Calculated properties

crystal & system & functional & remark & result \\
\hline
V_O in amorphous In-Zn-O (In:Zn = 2:1 at. ratio) & mean over 9 sites with 3 In around the O site, Fermi level at the conduction band minimum, against ½O2 & HSE06 & a learned potential made the glass; not checked against measurements & formation energy of the defect in the +2 charge state 2.17 eV \\
non-crystalline SiO2 with 4.1 surface OH groups per square nanometer & reaction C3H9Si* + H2 → C3H10Si + H* at a full inhibitor layer of (diethylamino)trimethylsilane (bound by SiMe3(NEt2) + H* → SiC3H9* + C4H11N; 2.8 per nm²), 1.45 nm² supercell, gas pressure 10 Pa & transition-state theory on ωB97M-V//r2SCAN+rVV10 & r2SCAN+rVV10 missed its lab check on layers' densities and losses; one patch of a glass that a learned potential made; the loss may only thin the layer; the slab has a lower form & lg(r_net / s⁻¹) per site, competing pathways excluded, T = 150 °C -28.4; lg(r_net / s⁻¹) per site, competing pathways excluded, T = 250 °C -22.4; lg(r_net / s⁻¹) per site, competing pathways excluded, T = 350 °C -18.3; lg(r_net / s⁻¹) per site, competing pathways excluded, T = 450 °C -15.4 \\
a free-standing (100) film of 6 cation layers cut from θ (C2/m) Al2O3 & indexed on a 11.8 × 2.9 × 5.6 Å cell, 2×1 cell, with 2 × (O replaced by 2 F) on each face per 33 Å² cell & LDA on r2SCAN+rVV10 geometries & not checked against measurements & surface energy γ (mean of both faces, relative to the crystal and free HF and H2O at 0 K) -0.05 J/m2; energy relative to the bulk α (corundum, R-3c) phase and free HF and H2O at 0 K 118.6 meV per cation; energy of the crystal that it was cut from relative to the bulk α (corundum, R-3c) phase 127.8 meV per cation; formation energy of the F-substituted slab from the clean slab and HF with loss of H2O, per O replaced by 2 F (negative if favourable) -0.984 eV; absolute vacuum-level difference between the two surfaces 0.00 eV \\
Be/Ta co-substituted rutile TiO2 (1 Be and 2 Ta per 8 f.u., each replacing one Ti) & stress-free Cm structure, most stable atomic arrangement found, ideal rutile cell setting (a ≤ b) & r2SCAN+rVV10 & this method missed its lab check; the rutile cell is partly reconstructed; the cell is polar, so this may be a frozen ferroelectric's response; undoped rutile TiO2 comes out much too soft & soft-mode wavenumber along a 92 cm⁻¹; b-axis soft-mode frequency 112 cm⁻¹; soft-mode frequency along the c axis 206 cm⁻¹; fraction of the a-axis ionic permittivity due to the soft mode 0.10; soft-mode dielectric strength normalised to the sum over all polar phonons (E ∥ b) 0.67; fraction of the c-axis ionic permittivity due to the soft mode 0.20 \\
cyclic adsorbate cyclo[C(CH2CH3)(O)CHCHCHCH] on a Rh(211) slab & - & rev-vdW-DF2 & this method missed its lab check & ΔE_form with CH4, H2O and H2 gases as the energy reference 5.47 eV \\
non-crystalline InGaZnO4 carrying 6.9 OH per nm² of surface & surface Ga atom (bonded to 4 O, and to O of the adsorbate; 1.1 Å below the adsorbate-free surface's top heavy atom) beside the adsorbed product of the step O-WF5* + H2O → O-WF4(OH)* + HF (earlier: WF6 binds at O-H and loses F as HF), areal coverage of 0.86 per square nanometer & r2SCAN+rVV10 & one small patch, and a learned potential made the glass; the surface is metastable, as it has a lower form; the product may have lower forms & shortest Ga–O bond length 1.84 Å; Ga-O bond length (max) 2.00 Å; Ga–O bond length to the adsorbate 1.93 Å \\
surface reaction CCHC(C)O_ads → CCC(C)O_ads + H_ads on single-crystal Mo(110) & - & harmonic transition-state theory on rev-vdW-DF2 & this method missed its lab check on barriers & log10 k_fwd (s⁻¹) at 200 °C 3.9; log10 k_fwd (s⁻¹) at 300 °C 5.5; log10 k_fwd (s⁻¹) at 400 °C 6.6; log10 kb (s⁻¹ per site, unit coverages) at 300 °C 4.9 \\
the gas-phase dissociative electron attachment e⁻ + Si(O)MeF → SiOF⁻ + CH3 & - & B2GP-PLYP-D3(BJ)//ωB97X-D3(BJ) & not checked against measurements & Eth (thermochemical, 0 K) 0.85 eV \\
Ru(C6H6) on the (0001) surface of ruthenium & - & rev-vdW-DF2 & - & shortest Ru(adsorbate)–Ru(surface) bond length 2.50 Å; longest Ru-C bond length in the adsorbate 2.29 Å; intra-adsorbate C–C bond length 1.42 Å \\
Cl-decorated MoS2 single layer, 11.5 Cl adatoms per nm² & removal of one surface atom as SCl2(g), 1.40 nm² supercell & RPBE//r2SCAN+rVV10 & not checked against measurements; a rebuilt layer, which a real surface needn't reach; an upper bound & removal energy at the easiest site found, with any ligands taken from the surface -0.11 eV \\
(2×1)-reconstructed Ge(100) carrying one Cl on every dimer atom & etch step (*Ge)GeCl3 + *Ge-Cl → *Ge-*Ge + GeCl4(g), where the two that stay were already bonded before the step (GeCl4 leaving, with a neighbour's Cl; once the site has reacted with 2 HCl), 1.28 nm² supercell & r2SCAN+rVV10 & this method missed its lab check on barriers; includes the strain of a crowded layer & activation barrier 1.33 eV; ETS − E_products(ads) 0.50 eV \\
RuH(CO)4⁻(g) → Ru(CO)4⁻(g) + H(g) & - & ωB97M-V//ωB97X-D3(BJ) & not checked against measurements; far from the other functionals & reaction energy for dissociation at 0 K 3.13 eV \\
S in place of one Ir atom 3.8 Å below the Ir(100) surface & - & RPBE on rescaled rev-vdW-DF2 geometries & the same calculation in rev-vdW-DF2 missed its lab check on pure metals; the real surface reconstructs, unlike this one & substitutional formation energy E_f (μ_S from gaseous H2S minus H2, μ_Ir from bulk solid Ir) 2.96 eV \\
EtCOOH adsorbed on amorphous HfO2 with 6.7 OH per nm² & coverage 0.84 per nm², intact & r2SCAN+rVV10 & one small patch, and a learned potential made the glass & E_def,surf 0.30 eV; adsorbate deformation energy 0.16 eV; interaction energy between the distorted adsorbate and distorted surface -1.96 eV; nonlocal dispersion contribution to the adsorption energy -0.47 eV \\
Si(100)-(2×1), with one H on each dimer atom & surface Si atom (bonded to H and 2 Si, and to Ru of the adsorbate; 0.4 Å above the adsorbate-free surface's top heavy atom) beside the adsorbed product of the step Si-H* + RuCp2 → Si-Ru(C5H5)* + CpH, coverage 0.85 per nm² & HSE06 ΔSCF on r2SCAN+rVV10 geometries & its lab check passed, but had no case like this; the product may have lower forms & Si 2p3/2 XPS peak position on a binding-energy scale zeroed at the adsorbate-free surface's vacuum level and calibrated with one measured line 104.09 eV; Si 2p3/2 binding energy shift relative to the substrate peak 0.18 eV \\
Al0.67Sc0.33N (wurtzite), La content 8.33% of cation sites & (0001) film, equibiaxial strain +3%, one SQS realization, cell contents Al28Sc16La4N48 & r²SCAN & not checked against measurements & lattice parameter a 3.434 Å; unit-cell edge c 4.925 Å \\